We ran r2SCAN+SOC on PdZn3 (P6_3/mmc, #194) and found that its formation enthalpy is -0.35 eV per atom.

We ran r2SCAN meta-GGA on PbZn3SSe3 (Pmm2) and found that its cell volume per atom is 25.2 Å³/atom.

When ZnLaYAl (F-43m, #216) is calculated with MACE-MPA-0 (machine-learned potential) (remark: without LO-TO splitting), the highest-frequency Γ mode without LO–TO splitting is 197 cm⁻¹.

When YMoB4 (P6/mmm, #191) is calculated with PET-OMat-S (machine-learned potential) (remark: without LO-TO splitting), the highest-frequency Γ mode without LO–TO splitting is 731 cm⁻¹.

We ran WC on SrCu2Al (P6_3/mmc, #194) and found that its cell volume per atom is 20.6 Å³/atom.

When NbRuRhGa (F-43m, #216) is calculated with WC, the DOS within ~0.2 eV of EF is 1.077 states/eV per atom and the mean carrier speed at the Fermi energy is 2.305 10⁵ m/s.

We ran GGA-PBEsol on Cd3Ir2Ag (P4/mmm, #123) and found that its DOS within ~0.2 eV of EF is 0.369 states/eV per atom, its Voigt–Reuss–Hill shear modulus is 41.74 GPa, its modulus of elasticity (Hill average) is 114.5 GPa, its elastic stiffness constant C11 is 163.8 GPa, its elastic stiffness constant C12 is 145.4 GPa and its elastic stiffness constant C13 is 138.2 GPa.

When AgAuSn2 (P4/mmm, #123) is calculated with SCAN+rVV10, the cell volume per atom is 21.2 Å³/atom.